{"compound": "Ca5Cu2Cd", "space_group": "I4/mcm", "method": "DFT-r2SCAN", "mean Bader charge (Ca) [e]": 1.23, "mean Bader charge (Cu) [e]": -1.74, "mean Bader charge (Cd) [e]": -2.69}
{"compound": "La3Ag4Au2", "space_group": "C2/m", "method": "DFT-r2SCAN", "electrons per atom (filled shells, Au 5d)": 9.6, "band centre from the Fermi level (filled shells, Au 5d) [eV]": -4.74}